Calculated properties

Task: estimate the hybrid DFT (HSE06) result for Rh<sub>4</sub>CuAl<sub>5</sub> (P4/mmm).
Answer: calculated energy gap 0.00 eV

Q: What does DFT-PBEsol give for Co<sub>3</sub>Ga<sub>2</sub>Ge (Cmmm) (↑↓↑↓ spin stacking of (100) planes)?
A: The mass density is 9.303 g/cm3 and the mean nearest-neighbour distance is 2.423 Å.